Computed values

With AM05, we obtain for ordered Zr0.5Ti0.5TaV2Ge2 (Pmm2, no. 25) (periodic 1/1 multilayer) (remark: doubtful: it includes the strain energy of another functional's geometry) a formation energy of -0.56 eV/atom.
Calculations on NbVC2 (P4/mmm, no. 123) (periodic 1/1 multilayer) with DFT (LDA) yield a formation energy of -0.51 eV/atom.